DFT results

Crystal  Space group  System  Theory  Remark  Result
AlBiO3  R-3  (0001) plane strained biaxially by +2.4%  r²SCAN+D4  -  E(ε) − E(0) 12.12 meV/atom; mean in-plane stress σ∥ (positive = tensile) 5.628 GPa
trigonal Te  -  (0001) plane strained biaxially by +1.6%  rev-vdW-DF2  -  E(ε) − E(0) 1.678 meV/atom; mean in-plane stress σ∥ (positive = tensile) 0.505 GPa
Bi5Sb3  R3m  uniaxial strain ε = +1.6% along [11-20]  r²SCAN  -  E(ε) − E(0) 1.422 meV/atom; σ_uniaxial (tensile > 0) 0.872 GPa
SbNi2AlO6  R3  +2% biaxial strain in the (0001) plane  PET-OMat-S (machine-learned potential)  -  E(ε) − E(0) 9.695 meV/atom; mean in-plane stress σ∥ (positive = tensile) 7.296 GPa
2H-CuInO2  P63/mmc  (11-20) plane strained biaxially by +0.8%  PET-MAD-S 1.6+D3(BJ) (machine-learned potential)  -  E(ε) − E(0) 1.476 meV/atom; mean in-plane stress σ∥ (positive = tensile) 2.165 GPa
ZnMnSeS  P3m1  -1.6% biaxial strain in the (0001) plane  MACE-MPA-0 (machine-learned potential)  -  E(ε) − E(0) 2.891 meV/atom; mean in-plane stress σ∥ (positive = tensile) -1.268 GPa
ordered Mg0.25Zn0.75O  Amm2  uniaxial strain ε = -0.8% along [010]  rigid-ion Morse (force field)  -  E(ε) − E(0) 0.225 meV/atom; σ_uniaxial (tensile > 0) -0.785 GPa
NaCl-type LaN  -  (001) plane strained biaxially by +2%  GGA-PBEsol  -  E(ε) − E(0) 9.242 meV/atom; mean in-plane stress σ∥ (positive = tensile) 4.313 GPa
Fe2Ni5  C2/m  +4.5% biaxial strain in the (001) plane, other dimensions held  SevenNet-l3i5 (machine-learned potential)  -  E(ε) − E(0) 48.24 meV/atom; mean in-plane stress σ∥ (positive = tensile) 15.04 GPa
SnSSe  C2/m  uniaxial strain ε = +2% along [010]  PBE+D3(BJ)  -  E(ε) − E(0) 2.739 meV/atom; σ_uniaxial (tensile > 0) 1.858 GPa
2H delafossite CuGaO2  -  (0001) plane strained biaxially by +0.8%  GGA-PBE  -  E(ε) − E(0) 0.991 meV/atom; mean in-plane stress σ∥ (positive = tensile) 2.008 GPa
rutile MgF2  -  (001) plane strained biaxially by -1.6%  GGA-PBE  -  E(ε) − E(0) 3.864 meV/atom; mean in-plane stress σ∥ (positive = tensile) -2.980 GPa
ordered Cd0.5Zn0.5O  P-4m2  (001) plane strained biaxially by -2.4%  GGA-PBEsol  -  E(ε) − E(0) 3.691 meV/atom; mean in-plane stress σ∥ (positive = tensile) -1.796 GPa
GeSiO4  P-421m  +1.2% biaxial strain in the (100) plane  rigid-ion Morse (force field)  -  E(ε) − E(0) 4.524 meV/atom; mean in-plane stress σ∥ (positive = tensile) 6.694 GPa
Fe2Co3Ni3  Fmmm  uniaxial strain ε = -4.5% along [010]  EAM (force field)  -  E(ε) − E(0) 3.403 meV/atom; σ_uniaxial (tensile > 0) -1.616 GPa
MnRuPt3Ni3  P4mm  (001) plane strained biaxially by +1%  SevenNet-0 (machine-learned potential)  doubtful: it relaxed to a cell whose proportions differ from the given one's by over 8%  E(ε) − E(0) 0.720 meV/atom; mean in-plane stress σ∥ (positive = tensile) 0.860 GPa
TaNbO5  Pmm2  under +5.4% shear between [010] and [100]  PET-MAD-S 1.6+D3(BJ) (machine-learned potential)  -  E(ε) − E(0) 2.363 meV/atom; shear stress 1.059 GPa
MgS  P63mc  -0.5% uniaxial strain along [1-100]  GGA-PBE  -  E(ε) − E(0) 0.100 meV/atom; σ_uniaxial (tensile > 0) -0.276 GPa
BaMgTe2O7  Ama2  uniaxial strain ε = -3% along [100]  GGA-PBE  -  E(ε) − E(0) 7.802 meV/atom; σ_uniaxial (tensile > 0) -5.599 GPa
2H-AgCoO2  P63/mmc  (0001) plane strained biaxially by +0.75%  GGA-PBEsol  -  E(ε) − E(0) 1.263 meV/atom; mean in-plane stress σ∥ (positive = tensile) 2.490 GPa
ordered InTe0.5Se0.25S0.25  I-4m2  (001) plane strained biaxially by +3%  PET-MAD-S 1.6 (machine-learned potential)  -  E(ε) − E(0) 11.14 meV/atom; mean in-plane stress σ∥ (positive = tensile) 2.000 GPa
SrHfMn2Ga10  Pmmm  (001) plane strained biaxially by +1.2%  MACE-MPA-0 (machine-learned potential)  -  E(ε) − E(0) 2.263 meV/atom; mean in-plane stress σ∥ (positive = tensile) 1.594 GPa
BaSrZr2O6  P4/mmm  +2% biaxial strain in the (001) plane  r²SCAN  -  E(ε) − E(0) 12.24 meV/atom; mean in-plane stress σ∥ (positive = tensile) 6.726 GPa
TiCrC2  R-3m  under biaxial strain of +1.5% in the (0001) plane, other dimensions fixed  PET-OMat-S (machine-learned potential)  -  E(ε) − E(0) 6.754 meV/atom; mean in-plane stress σ∥ (positive = tensile) 7.601 GPa
lisitsynite (KBSi2O6)  -  uniaxial strain ε = +1.5% along [001]  r²SCAN  -  E(ε) − E(0) 1.263 meV/atom; σ_uniaxial (tensile > 0) 2.217 GPa
ordered YScAl0.5In0.5N3  P2/m  under biaxial strain of -4.5% in the (001) plane, other dimensions fixed  GGA-PBEsol  -  E(ε) − E(0) 83.16 meV/atom; mean in-plane stress σ∥ (positive = tensile) -26.69 GPa
ordered Mg0.5Zn0.5O  P3m1  (0001) plane strained biaxially by -2%  rigid-ion Morse (force field)  -  E(ε) − E(0) 5.134 meV/atom; mean in-plane stress σ∥ (positive = tensile) -3.599 GPa
FePt2Ni  Cmmm  under biaxial strain of +2% in the (001) plane, other dimensions fixed  GGA-PBEsol  doubtful  E(ε) − E(0) 16.93 meV/atom
VMoO5  -  two-dimensional structure, uniaxial strain of +2% in the sheet plane, transverse to the shortest primitive vector, no Poisson relaxation  SevenNet-l3i5 (machine-learned potential)  -  E(ε) − E(0) 1.275 meV/atom; 2D uniaxial stress σ (positive in tension) 0.709 N/m
Zr2Rh4AlSb  R-3m  (0001) plane strained biaxially by -1%  MACE-MPA-0 (machine-learned potential)  -  E(ε) − E(0) 2.963 meV/atom; mean in-plane stress σ∥ (positive = tensile) -2.838 GPa
LuF3  P-3m1  (0001) plane strained biaxially by -1.2%  PET-MAD-S 1.6 (machine-learned potential)  -  E(ε) − E(0) 2.762 meV/atom; mean in-plane stress σ∥ (positive = tensile) -2.761 GPa
skutterudite CoAs3  -  under +3% shear between [001] and [110]  GGA-PBE  -  E(ε) − E(0) 3.772 meV/atom; shear stress 2.279 GPa